DFT results

* ordered Ta0.5Nb0.5Ge2 (C2/m, monoclinic), (010) surface plane, thickness t = 10.1 Å: HSE06 hybrid DFT work function 4.54 eV
* spinel Mg2O4V: v2-sregTM density of states within about 0.4 eV of the Fermi level 0.365 states/eV per atom, spin polarisation near the Fermi level 100 %, largest spin moment on one atom 0.972 μB